Task: estimate the DFT (r2SCAN) result for Cu3Ba (P6_3/mmc).
Answer: formation energy 0.0 eV/atom

Task: estimate the DFT (r2SCAN) result for PuCeSrN3 (P2_1/m).
Answer: magnetisation 0.57 T

Q: What does r²SCAN+rVV10 give for SrSe2 (Pnma)?
A: The field gradient Vzz (Sr) is -1.81 ×10²¹ V/m², the field gradient's asymmetry (Sr) is 0.37, the quadrupole coupling size (Sr) is 13.3 MHz and the highest NQR line (Sr) is 2.20 MHz.

Q: What does r²SCAN+rVV10 give for InRbI4 (R3c)?
A: The mean Bader charge (Rb) is 0.84 e, the mean Bader charge (In) is 1.14 e and the mean Bader charge (I) is -0.50 e.

Task: estimate the r²SCAN+U+rVV10 shifted to the HSE06 gap result for VCdI4 (C2/m).
Answer: onset of direct absorption at 1 per μm 3.09 eV, calculated onset above band gap 0.36 eV, onset of direct absorption at 10 per μm 3.80 eV, direct absorption at 589 nm 0.00 per μm and efficiency of an ideal solar cell 0.5 μm thick by direct absorption 3.2 %

Q: What does r²SCAN shifted to the HSE06 gap give for Pb2CrO4(TeO3) (P21/c)?
A: The refractive index at 589 nm (nearly perpendicular to the bc plane) is 2.28, the refractive index at 589 nm (along b) is 2.31 and the refractive index at 589 nm (at 9° from c) is 2.33.

Q: What does r²SCAN+rVV10 give for Tl2Pa2Se5 (Cmce)?
A: The electron effective mass is 4.10 m_e.

Task: estimate the r²SCAN+rVV10 result for InY3Se2 (Immm).
Answer: shear modulus 42.2 GPa, Young's modulus 106 GPa, Poisson ratio 0.25, density 5.82 g/cm³, hydrostatic bulk modulus 70.8 GPa and universal anisotropy index 1.5

Task: estimate the hybrid DFT (HSE06) result for NiZrGe (P6_3mc).
Answer: calculated band gap 0.0 eV

Q: What does DFT (r2SCAN) give for NiMnZrSi2 (I-4m2)?
A: The field gradient Vzz (Si) is -1.36 ×10²¹ V/m² and the field gradient's asymmetry (Si) is 0.42.

Task: estimate the DFT (r2SCAN) result for MgPd5Pt6 (Immm).
Answer: states at the Fermi level 1.49 per eV per atom

Q: What does DFT (r2SCAN) give for Al3CuRh2Zr2Hf (Amm2)?
A: The electrons per atom (filled shells, Cu 3d) is 9.7, the band centre from the Fermi level (filled shells, Cu 3d) is -4.10 eV, the electrons per atom (filled shells, Al 3p) is 2.4 and the band centre from the Fermi level (filled shells, Al 3p) is -3.05 eV.

Q: What does r²SCAN+rVV10 give for C6H13NO3 (P-1)?
A: The elastic constant (C11) is 26.7 GPa, the elastic constant (C12) is 9.2 GPa, the elastic constant (C13) is 8.4 GPa, the elastic constant (C22) is 11.6 GPa, the elastic constant (C23) is 9.4 GPa and the elastic constant (C33) is 18.2 GPa.

Q: What does DFT (r2SCAN) give for SnNi2Ba (R-3m)?
A: The states at the Fermi level per eV per atom of its element (Ba 5d) is 0.49, the states at the Fermi level per eV per atom of its element (Ni 3d) is 0.79, the states at the Fermi level per eV per atom of its element (Sn 5s) is 0.022 and the states at the Fermi level per eV per atom of its element (Sn 5p) is 0.58.

Q: What does hybrid DFT (HSE06) give for Mg2Nb2O7 (P-1)?
A: The calculated band gap is 5.0 eV.

Task: estimate the DFT (r2SCAN) result for GaMgTm (P-62m) (remark: metallic, and in good metals electrons carry most of the heat).
Answer: bulk over shear modulus 1.19, longitudinal sound speed 4.61 km/s, transverse sound speed 2.90 km/s, mean sound speed 3.19 km/s, Debye temperature 341 K and minimum lattice thermal conductivity 0.75 W/(m K)